First-principles data

At the r2SCAN meta-GGA level, Sn2O3 (space group R-3) shows a static k value of 8.5.
According to GGA-PBEsol, tetragonal Be2CuInS4 (space group I-42m, no. 121) (in the unit cell of Be2CuGaS4) has a static k value of 9.4.
At the r2SCAN meta-GGA level, triclinic Be2Al2Si2P3N3 (space group P1, no. 1) (remark: doubtful: differences from other cells or methods may come from unequal k-meshes, smearings or other settings) shows a static k value of 12.9.
At the r2SCAN meta-GGA level, Mg3ZnSTe3 (space group R3m) shows a static k value of 8.1.
At the GGA-PBEsol level, monoclinic RbKAgAs (space group P21/m, no. 11) (remark: doubtful) shows a static k value of 11.8.
At the r²SCAN+D4 level, Sr2In2O5 (space group I-42m) shows a static k value of 11.0.
According to r²SCAN+D3(BJ), tetragonal ordered Cs1.5Rb0.5Se (space group P-4m2, no. 115) has a static k value of 6.1.
At the GGA-PBEsol level, CsLiZnS2 (space group C2/c) shows a static k value of 9.7.